First-principles data

We ran r²SCAN on defect chalcopyrite ZnGa2S4 and found that its lattice thermal conductivity in its best direction at 300 K by the Boltzmann equation in r2SCAN is 18.30 W/(m K). We ran r²SCAN on Mg2HgTe3 [No. 44] (temperature: 300) and found that its lattice thermal conductivity in its best direction at 300 K by the Boltzmann equation in r2SCAN is 2.28 W/(m K), its mean lattice thermal conductivity with one isotope of each element at 300 K by the Boltzmann equation in r2SCAN is 1.93 W/(m K), its share of the heat-carrying phonons' scattering that is by four-phonon collisions at 300 K by the Boltzmann equation in r2SCAN is 27.0 %, its free path beyond which half of the heat is carried at 300 K by the Boltzmann equation in r2SCAN is 101.0 nm, its lattice thermal conductivity along a at 300 K by the Boltzmann equation in r2SCAN is 1.66 W/(m K) and its lattice thermal conductivity along b at 300 K by the Boltzmann equation in r2SCAN is 2.28 W/(m K). We ran r²SCAN on MgGe2O5 [No. 63] and found that its lattice thermal conductivity in its best direction at 300 K by the Boltzmann equation in r2SCAN is 7.16 W/(m K). When Ba2BiInSe5 [No. 36] is calculated with r²SCAN+rVV10, the lattice thermal conductivity in its best direction at 300 K by the Boltzmann equation in r2SCAN is 2.14 W/(m K). We ran r²SCAN on Ca2HfO4 [Pbca] (temperature: 300) and found that its lattice thermal conductivity in its best direction at 300 K by the Boltzmann equation in r2SCAN is 5.82 W/(m K), its mean lattice thermal conductivity with one isotope of each element at 300 K by the Boltzmann equation in r2SCAN is 5.20 W/(m K), its share of the heat-carrying phonons' scattering that is by four-phonon collisions at 300 K by the Boltzmann equation in r2SCAN is 6.2 %, its free path beyond which half of the heat is carried at 300 K by the Boltzmann equation in r2SCAN is 37.7 nm, its lattice thermal conductivity along a at 300 K by the Boltzmann equation in r2SCAN is 5.82 W/(m K) and its lattice thermal conductivity along b at 300 K by the Boltzmann equation in r2SCAN is 5.08 W/(m K). We ran r²SCAN+rVV10 on BiScS3 [Pnma] (temperature: 300) and found that its lattice thermal conductivity in its best direction at 300 K by the Boltzmann equation in r2SCAN is 5.57 W/(m K), its mean lattice thermal conductivity with one isotope of each element at 300 K by the Boltzmann equation in r2SCAN is 2.86 W/(m K), its share of the heat-carrying phonons' scattering that is by four-phonon collisions at 300 K by the Boltzmann equation in r2SCAN is 9.9 %, its free path beyond which half of the heat is carried at 300 K by the Boltzmann equation in r2SCAN is 19.7 nm, its lattice thermal conductivity along a at 300 K by the Boltzmann equation in r2SCAN is 1.67 W/(m K) and its lattice thermal conductivity along b at 300 K by the Boltzmann equation in r2SCAN is 5.57 W/(m K). When Ca2GaGeN [P21/m] is calculated with r²SCAN, the lattice thermal conductivity in its best direction at 300 K by the Boltzmann equation in r2SCAN is 4.53 W/(m K). We ran r²SCAN on CaGa4O7 [No. 15] and found that its lattice thermal conductivity in its best direction at 300 K by the Boltzmann equation in r2SCAN is 9.54 W/(m K). When MgCd4S5 [No. 82] is calculated with r²SCAN+rVV10, the lattice thermal conductivity in its best direction at 300 K by the Boltzmann equation in r2SCAN is 7.32 W/(m K). When alpha-ZnP2 [P43212] is calculated with r²SCAN, the lattice thermal conductivity in its best direction at 300 K by the Boltzmann equation in r2SCAN is 20.49 W/(m K). We ran r²SCAN on MgSnAsP [Cc] (temperature: 300) and found that its lattice thermal conductivity in its best direction at 300 K by the Boltzmann equation in r2SCAN is 16.06 W/(m K), its mean lattice thermal conductivity with one isotope of each element at 300 K by the Boltzmann equation in r2SCAN is 14.40 W/(m K), its share of the heat-carrying phonons' scattering that is by four-phonon collisions at 300 K by the Boltzmann equation in r2SCAN is 8.2 %, its free path beyond which half of the heat is carried at 300 K by the Boltzmann equation in r2SCAN is 222.6 nm, its lattice thermal conductivity along a at 300 K by the Boltzmann equation in r2SCAN is 13.53 W/(m K) and its lattice thermal conductivity along b at 300 K by the Boltzmann equation in r2SCAN is 12.31 W/(m K). When Y2BeO4 [No. 62] is calculated with r²SCAN, the lattice thermal conductivity in its best direction at 300 K by the Boltzmann equation in r2SCAN is 5.78 W/(m K). Experimentally, CdTe (F-43m) has a thermal conductivity of 6.28 W/(m K). We ran r²SCAN+rVV10 on CdTe (temperature: 300) and found that its lattice thermal conductivity in its best direction at 300 K by the Boltzmann equation in r2SCAN is 5.49 W/(m K), its mean lattice thermal conductivity with one isotope of each element at 300 K by the Boltzmann equation in r2SCAN is 5.62 W/(m K), its share of the heat-carrying phonons' scattering that is by four-phonon collisions at 300 K by the Boltzmann equation in r2SCAN is 35.7 %, its free path beyond which half of the heat is carried at 300 K by the Boltzmann equation in r2SCAN is 152.9 nm, its lattice thermal conductivity along a at 300 K by the Boltzmann equation in r2SCAN is 5.49 W/(m K) and its lattice thermal conductivity along b at 300 K by the Boltzmann equation in r2SCAN is 5.49 W/(m K). We ran r²SCAN on La3AlS6 [No. 36] and found that its lattice thermal conductivity in its best direction at 300 K by the Boltzmann equation in r2SCAN is 3.50 W/(m K). When In2SiTe [No. 122] is calculated with r²SCAN+rVV10, the lattice thermal conductivity in its best direction at 300 K by the Boltzmann equation in r2SCAN is 6.55 W/(m K). When BaMg5Bi4 [No. 164] is calculated with r²SCAN+rVV10, the lattice thermal conductivity in its best direction at 300 K by the Boltzmann equation in r2SCAN is 1.23 W/(m K). We ran r²SCAN+rVV10 on PrGaTe2 [Cmcm] (temperature: 300) (remark: without scattering by electrons; metallic, and in good metals electrons carry most of the heat; the lattice part leaves out scattering by electrons, so may be too high) and found that its lattice thermal conductivity in its best direction at 300 K by the Boltzmann equation in r2SCAN is 6.13 W/(m K), its mean lattice thermal conductivity with one isotope of each element at 300 K by the Boltzmann equation in r2SCAN is 4.33 W/(m K), its lattice thermal conductivity along a at 300 K by the Boltzmann equation in r2SCAN is 4.43 W/(m K), its lattice thermal conductivity along b at 300 K by the Boltzmann equation in r2SCAN is 2.24 W/(m K) and its lattice thermal conductivity along c at 300 K by the Boltzmann equation in r2SCAN is 6.13 W/(m K). When AgGaSnS4 [No. 82] is calculated with r²SCAN, the lattice thermal conductivity in its best direction at 300 K by the Boltzmann equation in r2SCAN is 2.62 W/(m K). When ilmenite ZnSnO3 is calculated with r²SCAN, the lattice thermal conductivity in its best direction at 300 K by the Boltzmann equation in r2SCAN is 7.61 W/(m K) and the rise in the lattice thermal conductivity in r2SCAN at 300 K with one isotope of each element is 1.21 %. When double perovskite Sr2YTaO6 is calculated with r²SCAN, the lattice thermal conductivity in its best direction at 300 K by the Boltzmann equation in r2SCAN is 3.33 W/(m K). When NaInO2 [R-3m] is calculated with r²SCAN, the lattice thermal conductivity in its best direction at 300 K by the Boltzmann equation in r2SCAN is 14.12 W/(m K). We ran r²SCAN on MnCo5Ga4 [No. 123] (temperature: 300) (remark: without scattering by electrons or spins; metallic, and in good metals electrons carry most of the heat; the lattice part leaves out scattering by electrons, so may be too high) and found that its lattice thermal conductivity in its best direction at 300 K by the Boltzmann equation in r2SCAN is 19.37 W/(m K), its mean lattice thermal conductivity with one isotope of each element at 300 K by the Boltzmann equation in r2SCAN is 17.94 W/(m K), its lattice thermal conductivity along a at 300 K by the Boltzmann equation in r2SCAN is 19.37 W/(m K), its lattice thermal conductivity along b at 300 K by the Boltzmann equation in r2SCAN is 19.37 W/(m K) and its lattice thermal conductivity along c at 300 K by the Boltzmann equation in r2SCAN is 14.20 W/(m K). We ran r²SCAN on BeIn2O4 [No. 62] and found that its lattice thermal conductivity in its best direction at 300 K by the Boltzmann equation in r2SCAN is 15.82 W/(m K). We ran r²SCAN on AgMgGaSe3 [No. 8] and found that its lattice thermal conductivity in its best direction at 300 K by the Boltzmann equation in r2SCAN is 2.28 W/(m K).